{"compound": "H8HfSc3 (2 2 1)", "space_group": "Pm-3m", "method": "r2SCAN", "surface formation energy [J/m^2]": 1.35}
{"compound": "Cu2FeAlTe4", "space_group": "P-4m2", "system": "(100) surface", "method": "r2SCAN", "surface formation energy [J/m^2]": 0.36}
{"compound": "BaCl2", "space_group": "P63/mmc", "system": "(11-23) surface", "method": "r2SCAN+rVV10", "remark": "perhaps lowered by a distortion", "surface formation energy [J/m^2]": 0.35}
{"compound": "K2Sn2Se3", "space_group": "Pmmn", "system": "(121) surface", "method": "r2SCAN+rVV10", "remark": "perhaps lowered by a distortion", "surface formation energy [J/m^2]": 0.21}
{"compound": "strontium zirconium trioxide (01-12)", "space_group": "R-3c", "method": "r2SCAN", "surface formation energy [J/m^2]": 1.22}
{"compound": "W2MnB2", "space_group": "Cmmm", "system": "(111) surface", "method": "r2SCAN", "surface formation energy [J/m^2]": 3.02}
{"compound": "CaSiF6", "space_group": "R-3", "system": "(01-12) surface", "method": "r2SCAN", "surface formation energy [J/m^2]": 0.41}
{"compound": "Ca9Nb7O24 (10-11)", "space_group": "R-3", "method": "PBEsol", "surface formation energy [J/m^2]": 1.08}
{"compound": "CdMg2Te3 (1 0 1)", "space_group": "Cc", "method": "r2SCAN+rVV10", "surface formation energy [J/m^2]": 0.44}
{"compound": "AsCd (0 0 1)", "space_group": "Pbca", "method": "r2SCAN", "surface formation energy [J/m^2]": 0.48}
{"compound": "Li9La2As5", "space_group": "P63mc", "system": "(11-20) surface", "method": "r2SCAN", "surface formation energy [J/m^2]": 0.72}
{"compound": "AsNaSe2 (2 1 0)", "space_group": "Pc", "method": "r2SCAN+rVV10", "surface formation energy [J/m^2]": 0.29}
{"compound": "AsCoK (0 0 1)", "space_group": "P4/nmm", "system": "ISPIN = 1", "method": "r2SCAN+rVV10", "surface formation energy [J/m^2]": 0.22}
{"compound": "FeInO3 (0 1 1)", "space_group": "Pnma", "method": "r2SCAN", "surface formation energy [J/m^2]": 1.34}
{"compound": "B3Pd7 (11-20)", "space_group": "P6_3mc", "method": "r2SCAN", "surface formation energy [J/m^2]": 1.64}
{"compound": "K7Te16Ti8 (0001)", "space_group": "R-3m", "method": "r2SCAN+rVV10", "surface formation energy [J/m^2]": 0.42}
{"compound": "GeHfMn (1 0 1)", "space_group": "Pnma", "method": "r2SCAN", "surface formation energy [J/m^2]": 2.12}
{"compound": "VBO4", "space_group": "C2221", "system": "(101) surface", "method": "r2SCAN", "surface formation energy [J/m^2]": 0.32}
{"compound": "As4CdCu3 (1 1 0)", "space_group": "I-42m", "method": "r2SCAN+rVV10", "remark": "perhaps lowered by a distortion", "surface formation energy [J/m^2]": 0.32}
{"compound": "NiP2Zn (0 0 1)", "space_group": "Cmcm", "system": "ISPIN = 1", "method": "r2SCAN", "surface formation energy [J/m^2]": 0.69}
{"compound": "CuRuZn2 (1 3 0)", "space_group": "Cmcm", "method": "r2SCAN", "surface formation energy [J/m^2]": 1.81}
{"compound": "rubidium fluoroborate (2 1 0)", "space_group": "Pnma", "method": "r2SCAN", "surface formation energy [J/m^2]": 0.15}
{"compound": "As2Ba3Mn2Te2 (1 0 7)", "space_group": "I4/mmm", "method": "r2SCAN", "surface formation energy [J/m^2]": 0.50}
{"compound": "La4SbO4I", "space_group": "P2/m", "system": "(100) surface", "method": "r2SCAN+D4", "remark": "may be polar", "surface formation energy [J/m^2]": 0.71}